*HCOOH → *HCOO + *H on CH2CHCH2*-precovered Rh(111), 3.0 CH2CHCH2* nm⁻², simulation cell of 1.01 nm² in the surface plane / harmonic transition-state theory on optB88-vdW//rev-vdW-DF2 (remark: the same calculation in rev-vdW-DF2 missed its lab check on clean surfaces' barriers; any barrier to entering the layer is left out) / log10 of the reactive sticking probability at 300 °C, assuming no blocking by the layer 0.0
CH3OH* dissociation to CH2OH* and H* on Ir(211) with 1.6 preadsorbed methylcyclopentadienyl groups per nm², simulation cell of 1.82 nm² in the surface plane / harmonic transition-state theory on optB88-vdW//rev-vdW-DF2 (remark: the same calculation in rev-vdW-DF2 missed its lab check on clean surfaces' barriers; any barrier to entering the layer is left out) / log10 of the reactive sticking probability at 300 °C, assuming no blocking by the layer -2.2
the reaction HCOOH* → COOH* + H* on Mo(321) precovered with 2.7 CH2CHCH2 per nm², 1.11 nm² cell / harmonic transition-state theory on optB88-vdW//rev-vdW-DF2 (remark: the same calculation in rev-vdW-DF2 missed its lab check on clean surfaces' barriers; the barrier may be too high, as the path starts above the reactants' lowest state; any barrier to entering the layer is left out) / log10 of the reactive sticking probability at 300 °C, assuming no blocking by the layer 0.0